Computed values

Within HSE06 (relaxed in HSE06), the F_O defect in melt-quenched amorphous InGaZnO4 (quench rate: 3 K/ps) (host O site with Ga/Zn/Zn/In neighbours originally at 1.85/1.97/2.14/2.21 Å) (remark: a learned potential made the glass; not checked against measurements; one site in one model) is found to have an O vacancy filling energy relative to ½F2 (q = 0 empty, q = +1 filled, EF at the CBM, negative if exothermic) of -4.46 eV and an O vacancy filling energy relative to ½F2 (q = +2 empty, q = +1 filled, EF at the CBM, negative if exothermic) of -4.69 eV.